{"compound": "TiO2 (titanium oxide)", "space_group": "Fm-3m, #225", "system": "lattice fixed to that of ZrO2", "measured": "unstrained TiO2 (anatase, I41/amd): electron mass 1 m_e (approximate)", "method": "PBEsol", "CBM effective mass [mₑ]": 0.87}
{"compound": "Sc5Al3N8", "space_group": "R-3m", "method": "r²SCAN+rVV10", "CBM effective mass [mₑ]": 0.36}